Calculated properties

According to HSE06+SOC, electrons in SrBiBS4 (C2/m) has a Seebeck coefficient (1e+18 cm⁻³ doping, 300 K) of -616 μV K⁻¹, a Seebeck coefficient (1e+19 cm⁻³ doping, 300 K) of -418 μV K⁻¹, a Seebeck coefficient (1e+20 cm⁻³ doping, 300 K) of -223 μV K⁻¹ and a Seebeck coefficient (1e+21 cm⁻³ doping, 300 K) of -51 μV K⁻¹.